Y2RhNi (P4/mmm) by PET-OMat-S (machine-learned potential) => elastic constant C44 32.03 GPa, Poisson's ratio (Hill average) 0.327, longitudinal speed of sound in a polycrystal 4.427 km/s, transverse speed of sound in a polycrystal 2.245 km/s, elastic Debye temperature 277.1 K
Ti2PtAl3 (Cmmm, #65) by HISS => density of states within about 0.2 eV of the Fermi level 0.278 states/eV per atom
Mn3Co4Sn (I4/mmm) by DFT (r2SCAN) => net moment 1.64 μB/atom
In3BSbAs3 (R3m, #160) by DFT (r2SCAN) => energy of formation -0.11 eV/atom
CoRh2Zn (P4/mmm) by DFT (PBEsol) => bulk modulus 210 GPa
ordered V5In0.5Ga0.5 (C2/m, #12), +2% equibiaxial strain in (100), other strain components zero by PET-OMAD-S (machine-learned potential) => lowest optical phonon at the zone centre (negative if imaginary) 66.74 cm⁻¹
VAu3 (I4/mmm) by DFT (r2SCAN) (remark: not the ground state) => energy of formation -0.06 eV/atom
BaPdCuGa (R3m), -3% biaxial strain in the (0001) plane by DFT (r2SCAN) => lowest optical phonon at the zone centre (negative if imaginary) 53.04 cm⁻¹
Cu2ZnGeTe2Se2 (P1) by SevenNet-l3i5 (machine-learned potential) => bulk modulus 55 GPa
ZrTi2S2Se4 (C2/m) by rVV10 (remark: without LO-TO splitting) => top optical phonon 326 cm-1
YPd2AlGa2 (P-3m1, #164) by hybrid DFT (HSE06) (remark: doubtful: it includes the strain energy of another functional's geometry) => energy of formation -0.88 eV/atom
Cu2PbSTeSe (P21) by PET-MAD-S 1.6 (machine-learned potential) => bulk modulus 53 GPa
Sn2PbSi (P-6m2, #187), -3% [0001] uniaxial strain by hybrid DFT (HSE06) => lowest optical phonon at the zone centre (negative if imaginary) 19.76 cm⁻¹
W2O2I7Br (P1, #1) by DFT (r2SCAN) (remark: doubtful: it includes the strain energy of another functional's geometry) => energy of formation -0.84 eV/atom
In4PAs2Sb (R3m, #160) by M08-HX => calculated smallest direct gap 2.061 eV
Ti3GeO8 (P-4m2, #115) by hybrid DFT (HSE06) (remark: doubtful: it includes the strain energy of another functional's geometry) => energy of formation -2.81 eV/atom
TiTa2Nb3 (P4/mmm), on the lattice of TiTa2Mo3 by LDA (VWN) => calculated band gap 0.00 eV
LuNbO4 (I41/amd), at 6 GPa by HSE06+BSE (remark: doubtful) => binding energy of the lowest direct exciton 0.575 eV, refractive index at 589 nm with excitons 2.102
Cs2NaAlBr6 (Fm-3m) by hybrid DFT (HSE06) => mean electron mass 0.35 m_e
LiAlS2 (R-3m, #166) by DFT (PBEsol) => volume 19.2 Å³/atom
Sr2Fe2OS2Cl2 (I4/mmm, #139), -1% [001] uniaxial strain by MACE-MPA-0 (machine-learned potential) => volume 20.7 Å³/atom
NaLa2TaS3O3 (Pc, #7) by DFT (PBEsol) (remark: doubtful: the cell and its end members may not have kept one structure) => energy of mixing from NaLa2TaO6 and NaLa2TaS6 in the P21/c structure 30.53 meV/atom
PbAl4Sb4S (R3m, #160) by hybrid DFT (HSE06) => energy of formation -0.29 eV/atom
TaHfV2N4 (Pmm2, #25) by MACE-MPA-0 (machine-learned potential) => shear modulus (Hill average) 114.0 GPa, Young's modulus (Hill average) 303.7 GPa, Poisson's ratio (Hill average) 0.332, longitudinal speed of sound in a polycrystal 6.566 km/s, transverse speed of sound in a polycrystal 3.296 km/s, elastic Debye temperature 507.0 K